Calculated properties

| crystal | symmetry | method | calculated band gap [eV] |
|---|---|---|---|
| NaAg4F5 | I4/m | HSE06 hybrid DFT | 1.80 |
| MgB12C2 | Imma, No. 74 | r2SCAN meta-GGA | 2.41 |